Computed values

1. Al2PAs in R3m, -2.4% biaxial strain in the (10-10) plane: DFT-HSE06 calculated band gap 1.81 eV
2. W4SO7 in R3: DFT-r2SCAN density of states within about 0.4 eV of the Fermi level 0.454 states/eV per atom
3. GeBi4Se7 in P-3m1: rev-vdW-DF2 energy of formation -0.36 eV per atom
4. CaCo2O3 in Cmmm: BEEF-vdW density of states within about 0.2 eV of the Fermi level 1.000 states/eV per atom, spin polarisation near the Fermi level -72.60 %, largest spin moment on one atom 1.523 μB
5. In3AlGa2P3Sb3 in P31m: DFT-r2SCAN elastic constant C13 27.91 GPa, elastic constant C33 132.4 GPa, elastic constant C44 25.94 GPa, Poisson's ratio (Hill average) 0.268, Vickers hardness (empirical estimate) 5.020 GPa, longitudinal speed of sound in a polycrystal 4.619 km/s
6. cesium potassium osmium oxide CsKOsO4 in I-4: DFT-r2SCAN elastic constant C33 19.52 GPa, elastic constant C44 1.33 GPa, Poisson's ratio (Hill average) 0.412, longitudinal speed of sound in a polycrystal 2.278 km/s, transverse speed of sound in a polycrystal 0.883 km/s, elastic Debye temperature 101.0 K
7. BaSrGeS4 in P2_1/m, [100] axis strained by -2.4%, remaining dimensions unchanged: MACE-MPA-0 (machine-learned potential) energy relative to the unstrained cell 3.027 meV/atom, uniaxial stress, positive in tension -1.485 GPa
8. CdZnPbSe4 in I-4: TPSS mean electron mass 0.08 electron masses
9. Cs2TaSBr5 in I4mm: PET-OMAD-S (machine-learned potential) energy of formation -1.47 eV per atom
10. NbPd2Al in P4/mmm: DFT-PBEsol lowest optical phonon at the zone centre (negative if imaginary) 116.8 cm⁻¹
11. rubidium ytterbium selenide RbYbSe2 in R-3m, +0.5% isotropic strain within the (0001) plane: DFT-HSE06 (remark: 4f levels left out) calculated smallest direct gap 3.646 eV, energy relative to the unstrained cell 0.402 meV/atom, mean in-plane stress, positive in tension 0.428 GPa
12. hafnium ruthenium germanide HfRuGe in Pnma, -0.5% isotropic strain within the (100) plane: DFT-HSE06 density of states within about 0.4 eV of the Fermi level 0.190 states/eV per atom